Relaxed structures from a DFT study of F2 adsorbed on bare monoclinic HfO2(001)

They can include metastable forms and reference structures, such as a clean host or a free molecule. Learned potentials proposed many of the starting structures, and made any amorphous part.

A slab (2 F, 32 Hf and 64 O atoms), relaxed in r2SCAN+rVV10 with the first 24 atoms held:
98
Lattice="10.179 0 0 0 10.3684 0 0 0 27" pbc="T T F"
O 4.043 3.686 5
O 9.132 3.686 5
O 4.043 8.87 5
O 9.132 8.87 5
O 1.29 1.035 5.263
O 6.38 1.035 5.263
O 1.29 6.219 5.263
O 6.38 6.219 5.263
Hf 2.806 4.949 5.895
Hf 7.896 4.949 5.895
Hf 2.806 10.133 5.895
Hf 7.896 10.133 5.895
Hf 0.106 2.399 6.099
Hf 5.196 2.399 6.099
Hf 0.106 7.583 6.099
Hf 5.196 7.583 6.099
O 1.55 3.67 6.667
O 6.64 3.67 6.667
O 1.55 8.854 6.667
O 6.64 8.854 6.667
O 3.633 1.3 6.998
O 8.723 1.3 6.998
O 3.633 6.484 6.998
O 8.723 6.484 6.998
O 3.931 3.969 7.568
O 9.023 3.965 7.575
O 3.925 9.147 7.589
O 9.015 9.157 7.596
O 0.871 1.593 7.992
O 5.962 1.594 7.976
O 0.875 6.777 7.997
O 5.963 6.787 7.993
Hf 2.483 2.793 8.452
Hf 7.567 2.798 8.459
Hf 2.465 7.996 8.472
Hf 7.559 7.995 8.474
Hf 4.757 0.226 8.815
Hf 9.827 0.241 8.831
Hf 4.745 5.415 8.814
Hf 9.839 5.403 8.82
O 1.22 4.136 9.306
O 6.335 4.184 9.269
O 6.317 9.339 9.306
O 1.221 9.357 9.302
O 3.199 1.292 9.714
O 8.262 1.282 9.706
O 3.176 6.487 9.737
O 8.277 6.478 9.739
O 3.614 3.845 10.119
O 8.712 3.842 10.146
O 3.565 9.015 10.195
O 8.664 9.009 10.203
O 5.583 1.016 10.614
O 0.46 1.021 10.69
O 0.437 6.156 10.684
O 5.521 6.176 10.676
Hf 2.073 4.925 11.08
Hf 7.162 4.946 11.079
Hf 2.028 10.116 11.101
Hf 7.161 10.161 11.102
Hf 4.394 2.419 11.425
Hf 9.491 2.491 11.515
Hf 4.291 7.545 11.492
Hf 9.361 7.514 11.497
O 6.003 3.556 11.898
O 0.735 8.788 11.941
O 5.778 8.895 11.96
O 0.91 3.631 12.063
O 2.851 1.284 12.312
O 7.995 1.311 12.328
O 2.761 6.393 12.376
O 7.752 6.484 12.368
O 3.334 3.87 12.738
O 8.356 3.932 12.768
O 3.074 9.072 12.866
O 8.173 9.151 12.861
O 5.258 1.545 13.249
O 0.182 1.653 13.409
O 10.126 6.72 13.364
O 5.106 6.763 13.362
Hf 1.951 2.567 13.737
Hf 6.877 2.702 13.738
Hf 1.443 7.999 13.824
Hf 6.572 8.084 13.808
Hf 4.091 0.128 13.954
Hf 9.109 0.237 14.005
Hf 3.725 5.494 14.057
Hf 8.624 5.582 14.156
O 5.449 4.143 14.609
O 0.351 9.368 14.708
O 5.472 9.375 14.786
O 2.823 1.242 14.922
O 7.819 1.375 14.921
O 6.868 4.41 14.936
O 2.647 6.866 14.94
O 7.736 7.091 15.024
F 2.415 4.083 15.055
F 9.82 4.442 15.175

A slab (2 F, 32 Hf and 64 O atoms), relaxed in r2SCAN+rVV10 with the first 24 atoms held:
98
Lattice="10.179 0 0 0 10.3684 0 0 0 27" pbc="T T F"
O 4.043 3.686 5
O 9.132 3.686 5
O 4.043 8.87 5
O 9.132 8.87 5
O 1.29 1.035 5.263
O 6.38 1.035 5.263
O 1.29 6.219 5.263
O 6.38 6.219 5.263
Hf 2.806 4.949 5.895
Hf 7.896 4.949 5.895
Hf 2.806 10.133 5.895
Hf 7.896 10.133 5.895
Hf 0.106 2.399 6.099
Hf 5.196 2.399 6.099
Hf 0.106 7.583 6.099
Hf 5.196 7.583 6.099
O 1.55 3.67 6.667
O 6.64 3.67 6.667
O 1.55 8.854 6.667
O 6.64 8.854 6.667
O 3.633 1.3 6.998
O 8.723 1.3 6.998
O 3.633 6.484 6.998
O 8.723 6.484 6.998
O 3.922 3.958 7.594
O 9 3.98 7.617
O 3.925 9.14 7.561
O 9.02 9.15 7.617
O 5.983 1.584 7.945
O 0.875 1.599 7.992
O 0.873 6.783 7.984
O 5.978 6.765 7.978
Hf 2.445 2.835 8.484
Hf 7.543 2.813 8.474
Hf 2.466 7.997 8.463
Hf 7.56 7.987 8.477
Hf 4.731 0.244 8.764
Hf 9.854 0.233 8.845
Hf 4.765 5.405 8.817
Hf 9.81 5.454 8.837
O 6.286 4.113 9.347
O 1.202 4.189 9.307
O 1.241 9.357 9.314
O 6.319 9.367 9.255
O 3.186 1.311 9.731
O 8.301 1.339 9.737
O 3.211 6.495 9.712
O 8.299 6.535 9.732
O 3.628 9.055 10.136
O 3.557 3.849 10.196
O 8.636 3.871 10.26
O 8.692 9.084 10.275
O 5.574 1.06 10.534
O 5.573 6.162 10.625
O 0.492 6.258 10.648
O 0.486 1.036 10.671
Hf 2.061 5.003 11.084
Hf 2.102 10.144 11.135
Hf 7.091 10.167 11.051
Hf 7.067 4.881 11.206
Hf 4.379 7.605 11.425
Hf 4.276 2.313 11.455
Hf 9.389 2.372 11.469
Hf 9.469 7.599 11.543
O 6.07 8.701 11.91
O 0.727 3.712 11.956
O 0.893 8.815 12.009
O 5.788 3.576 12.067
O 8.008 6.359 12.342
O 2.864 6.488 12.308
O 8.011 1.11 12.36
O 2.792 1.248 12.419
O 3.39 9.039 12.758
O 3.104 3.939 12.865
O 8.123 3.804 13.025
O 5.242 1.289 13.054
O 8.382 8.962 13.148
O 5.32 6.615 13.179
O 0.148 1.589 13.296
O 0.173 6.769 13.369
Hf 1.479 2.978 13.754
Hf 1.886 7.87 13.764
Hf 6.73 7.89 13.829
Hf 9.066 0.29 14.017
Hf 6.488 2.604 13.98
Hf 4.1 5.331 13.988
Hf 9.029 5.418 14.012
Hf 4.047 0.173 14.222
O 5.449 9.17 14.632
O 0.355 4.215 14.718
O 0.671 9.422 14.725
O 5.449 4.086 14.766
O 2.872 6.538 14.913
O 7.875 1.446 14.964
F 2.695 1.877 14.965
O 7.783 6.589 14.97
O 2.128 9.579 15.002
F 5.163 1.391 15.457

A slab (2 F, 32 Hf and 64 O atoms), relaxed in r2SCAN+rVV10 with the first 24 atoms held:
98
Lattice="10.179 0 0 0 10.3684 0 0 0 27" pbc="T T F"
O 4.043 3.686 5
O 9.132 3.686 5
O 4.043 8.87 5
O 9.132 8.87 5
O 1.29 1.035 5.263
O 6.38 1.035 5.263
O 1.29 6.219 5.263
O 6.38 6.219 5.263
Hf 2.806 4.949 5.895
Hf 7.896 4.949 5.895
Hf 2.806 10.133 5.895
Hf 7.896 10.133 5.895
Hf 0.106 2.399 6.099
Hf 5.196 2.399 6.099
Hf 0.106 7.583 6.099
Hf 5.196 7.583 6.099
O 1.55 3.67 6.667
O 6.64 3.67 6.667
O 1.55 8.854 6.667
O 6.64 8.854 6.667
O 3.633 1.3 6.998
O 8.723 1.3 6.998
O 3.633 6.484 6.998
O 8.723 6.484 6.998
O 3.931 3.969 7.568
O 9.023 3.965 7.575
O 3.925 9.147 7.589
O 9.015 9.157 7.596
O 0.871 1.593 7.991
O 5.962 1.594 7.976
O 0.875 6.777 7.997
O 5.963 6.787 7.993
Hf 2.483 2.794 8.452
Hf 7.567 2.798 8.459
Hf 2.465 7.997 8.472
Hf 7.559 7.995 8.474
Hf 4.757 0.226 8.815
Hf 9.828 0.241 8.831
Hf 4.745 5.415 8.813
Hf 9.839 5.403 8.82
O 1.22 4.136 9.305
O 6.335 4.184 9.269
O 6.317 9.339 9.306
O 1.221 9.357 9.302
O 3.199 1.292 9.714
O 8.262 1.282 9.707
O 3.177 6.487 9.737
O 8.278 6.479 9.74
O 3.614 3.845 10.119
O 8.712 3.842 10.146
O 3.565 9.015 10.194
O 8.665 9.01 10.202
O 5.583 1.016 10.614
O 0.461 1.021 10.689
O 0.437 6.157 10.684
O 5.521 6.177 10.675
Hf 2.073 4.926 11.081
Hf 7.162 4.947 11.079
Hf 2.028 10.116 11.101
Hf 7.161 10.161 11.102
Hf 4.394 2.42 11.425
Hf 9.491 2.491 11.514
Hf 4.291 7.545 11.492
Hf 9.362 7.514 11.497
O 6.002 3.557 11.898
O 0.735 8.788 11.941
O 5.779 8.895 11.96
O 0.91 3.631 12.063
O 2.852 1.285 12.312
O 7.994 1.312 12.328
O 2.761 6.393 12.376
O 7.752 6.484 12.368
O 3.333 3.87 12.738
O 8.356 3.933 12.768
O 3.075 9.073 12.866
O 8.173 9.152 12.861
O 5.258 1.546 13.249
O 0.182 1.652 13.408
O 10.127 6.72 13.364
O 5.107 6.763 13.362
Hf 1.951 2.567 13.737
Hf 6.877 2.702 13.738
Hf 1.444 8 13.824
Hf 6.572 8.084 13.808
Hf 4.091 0.129 13.954
Hf 9.11 0.238 14.005
Hf 3.726 5.494 14.057
Hf 8.624 5.584 14.156
O 5.449 4.144 14.61
O 0.352 9.368 14.707
O 5.472 9.375 14.786
O 2.823 1.243 14.922
O 7.82 1.375 14.921
O 6.868 4.412 14.936
O 2.648 6.866 14.939
O 7.737 7.092 15.025
F 2.417 4.082 15.055
F 9.82 4.443 15.177

A slab (2 F, 32 Hf and 64 O atoms), relaxed in r2SCAN+rVV10 with the first 24 atoms held:
98
Lattice="10.179 0 0 0 10.3684 0 0 0 27" pbc="T T F"
O 4.043 3.686 5
O 9.132 3.686 5
O 4.043 8.87 5
O 9.132 8.87 5
O 1.29 1.035 5.263
O 6.38 1.035 5.263
O 1.29 6.219 5.263
O 6.38 6.219 5.263
Hf 2.806 4.949 5.895
Hf 7.896 4.949 5.895
Hf 2.806 10.133 5.895
Hf 7.896 10.133 5.895
Hf 0.106 2.399 6.099
Hf 5.196 2.399 6.099
Hf 0.106 7.583 6.099
Hf 5.196 7.583 6.099
O 1.55 3.67 6.667
O 6.64 3.67 6.667
O 1.55 8.854 6.667
O 6.64 8.854 6.667
O 3.633 1.3 6.998
O 8.723 1.3 6.998
O 3.633 6.484 6.998
O 8.723 6.484 6.998
O 3.915 3.952 7.611
O 9.015 3.967 7.6
O 3.918 9.152 7.597
O 9.005 9.156 7.609
O 0.877 1.597 7.977
O 5.979 1.581 7.974
O 0.881 6.784 7.972
O 5.982 6.769 7.95
Hf 2.445 2.818 8.489
Hf 7.557 2.804 8.473
Hf 2.445 8.02 8.48
Hf 7.538 8.01 8.479
Hf 4.733 0.251 8.817
Hf 9.827 0.252 8.829
Hf 4.755 5.427 8.79
Hf 9.826 5.44 8.81
O 1.232 4.199 9.301
O 6.309 4.151 9.289
O 6.275 9.332 9.328
O 1.203 9.355 9.323
O 3.207 1.342 9.727
O 8.315 1.35 9.732
O 3.212 6.517 9.716
O 8.297 6.528 9.721
O 8.703 3.898 10.234
O 3.563 9.068 10.206
O 8.634 9.063 10.235
O 3.595 3.898 10.29
O 5.608 6.234 10.543
O 5.566 1.031 10.631
O 0.511 1.066 10.618
O 0.489 6.261 10.612
Hf 7.113 4.943 11.105
Hf 2.033 5.018 11.106
Hf 2.043 10.164 11.139
Hf 7.074 10.093 11.158
Hf 4.348 7.544 11.413
Hf 4.373 2.399 11.506
Hf 9.483 2.409 11.485
Hf 9.37 7.558 11.484
O 6.005 3.546 11.991
O 0.941 3.601 11.987
O 5.848 8.792 12.019
O 0.703 8.902 12.001
O 7.972 1.214 12.33
O 7.995 6.304 12.346
O 2.889 1.27 12.351
O 2.881 6.425 12.368
O 3.109 9.093 12.899
O 8.38 3.768 12.971
O 5.295 6.57 13.041
O 8.185 8.968 12.973
O 5.321 1.417 13.248
O 3.331 3.881 13.228
O 0.19 6.673 13.212
O 0.199 1.491 13.26
Hf 6.935 2.497 13.754
Hf 1.553 8.008 13.81
Hf 1.694 2.744 13.883
Hf 9.19 0.078 13.98
Hf 4.026 0.171 14.04
Hf 9.17 5.362 14.044
Hf 6.592 7.795 13.987
Hf 3.968 5.641 14.168
O 5.418 3.812 14.677
O 0.498 4.117 14.706
O 5.447 9.258 14.714
O 0.423 9.294 14.778
O 7.928 1.25 14.938
O 8.008 6.661 14.937
O 2.784 1.397 14.964
O 2.617 6.795 14.958
F 6.739 4.067 15.394
F 5.338 6.486 15.439

A slab (32 Hf and 64 O atoms), relaxed in r2SCAN+rVV10 with the first 24 atoms held:
96
Lattice="10.179 0 0 0 10.3684 0 0 0 27" pbc="T T F"
O 4.043 3.686 5
O 9.132 3.686 5
O 4.043 8.87 5
O 9.132 8.87 5
O 1.29 1.035 5.263
O 6.38 1.035 5.263
O 1.29 6.219 5.263
O 6.38 6.219 5.263
Hf 2.806 4.949 5.895
Hf 7.896 4.949 5.895
Hf 2.806 10.133 5.895
Hf 7.896 10.133 5.895
Hf 0.106 2.399 6.099
Hf 5.196 2.399 6.099
Hf 0.106 7.583 6.099
Hf 5.196 7.583 6.099
O 1.55 3.67 6.667
O 6.64 3.67 6.667
O 1.55 8.854 6.667
O 6.64 8.854 6.667
O 3.633 1.3 6.998
O 8.723 1.3 6.998
O 3.633 6.484 6.998
O 8.723 6.484 6.998
O 3.924 3.964 7.599
O 9.019 3.966 7.564
O 3.932 9.148 7.583
O 9.008 9.158 7.604
O 0.867 1.599 8.002
O 5.976 1.579 7.958
O 0.876 6.777 7.991
O 5.971 6.768 7.979
Hf 7.564 2.798 8.45
Hf 2.477 2.795 8.486
Hf 2.473 7.985 8.455
Hf 7.546 7.999 8.48
Hf 4.748 0.24 8.808
Hf 9.836 0.237 8.833
Hf 4.742 5.42 8.824
Hf 9.841 5.4 8.811
O 6.291 4.132 9.31
O 1.231 4.157 9.31
O 1.217 9.337 9.299
O 6.309 9.341 9.324
O 3.196 1.277 9.696
O 8.286 1.299 9.712
O 3.181 6.49 9.713
O 8.285 6.486 9.734
O 8.697 3.84 10.103
O 3.595 3.853 10.226
O 3.574 9.029 10.176
O 8.672 9.013 10.217
O 5.631 1.095 10.59
O 5.561 6.243 10.628
O 0.461 0.988 10.713
O 0.424 6.148 10.682
Hf 2.043 4.946 11.126
Hf 7.162 4.956 11.065
Hf 2.022 10.071 11.086
Hf 7.17 10.178 11.116
Hf 4.512 2.45 11.497
Hf 9.418 2.464 11.482
Hf 9.378 7.525 11.496
Hf 4.314 7.573 11.461
O 0.804 8.693 11.94
O 0.872 3.588 12.031
O 5.894 3.752 12.04
O 5.758 9.001 12.01
O 2.883 1.255 12.274
O 8.028 1.25 12.331
O 2.833 6.427 12.32
O 7.775 6.502 12.361
O 8.279 3.97 12.646
O 3.192 3.891 12.945
O 3.114 9.082 12.903
O 8.21 9.096 12.863
O 5.3 1.586 13.284
O 5.183 6.812 13.271
O 0.125 1.65 13.426
O 0.066 6.587 13.402
Hf 1.937 2.4 13.578
Hf 1.563 7.879 13.83
Hf 6.584 8.131 13.817
Hf 4.165 0.151 13.974
Hf 9.09 0.199 14.02
Hf 6.923 2.929 14.043
Hf 4.03 5.418 14.039
Hf 8.615 5.598 14.092
O 0.408 9.277 14.636
O 5.425 4.175 14.702
O 7.748 1.229 14.935
O 2.865 1.311 14.917
O 2.689 6.577 14.942
O 5.456 9.35 14.852
O 7.652 7.013 15.011
O 8.204 4.028 15.143
